Crystal  Symmetry  Case  Functional  Result
beta-tridymite SiO2  P63/mmc  -3% biaxial strain in the (11-20) plane  DFT (PBE)  strain along the (11-20) plane normal 3.131 %
Ni3Fe  R-3m, No. 166  +1% biaxial strain in the (11-20) plane, other dimensions held  PET-OMat-S (machine-learned potential)  strain energy 2.934 meV atom⁻¹; mean biaxial stress (tension positive) 4.140 GPa